crystal, space group, system, method, result
BaCa2MgSi2O8, #147, "temperature: 300, mass of: Ba, mass: 40.1", "Boltzmann equation in r2SCAN, with Ba's mass set to 40.1", "Tr(κph)/3 at room temperature from the phonon Boltzmann equation at the r2SCAN level, with one atomic species assigned a different mass 4.47 W/mK; minimum over directions of the lattice thermal conductivity κl at room temperature from r2SCAN Boltzmann transport with mass substitution on one element 4.09 W/mK; κ_lat anisotropy ratio (max/min) at room temperature from the r2SCAN phonon BTE with mass substitution on a single element 1.28; orientationally averaged lattice thermal conductivity κl at room temperature with monoisotopic elements and mass substitution on one species (Peierls–Boltzmann equation, r2SCAN) 4.50 W/mK; mean fractional linewidth ⟨Γ/ω⟩ at room temperature from the phonon BTE (r2SCAN, one element assigned a different mass) 1.97 %; relative coherence contribution to the lattice thermal conductivity at room temperature (BTE, r2SCAN, one element's mass changed) 10.17 %"
Ta2PdAl3, P63/mmc, gap: HSE06, "Meep, on PBEsol", mask-induced best-focus difference between two pitches 6.6 nm; contrast for dense lines and spaces on the mask 93.4 %
AgZnGa, P3m1, -, r²SCAN, theoretical density 8.28 g/cm3; energy above the convex hull of competing phases 70 meV per atom; cohesion energy 2.36 eV atom⁻¹; density of states at the Fermi energy 0.30 per eV per atom
Ac6NpO12, #148, -, r²SCAN, "κ-weighted median phonon MFP (r2SCAN, BTE, 300 K) 53.5 nm; Γ_4ph/Γ_total of heat-carrying phonons at room temperature (r2SCAN, BTE) 4.6 %; fraction of bulk lattice thermal conductivity retained at a grain size of 50 nm at room temperature (r2SCAN) 51.3 %"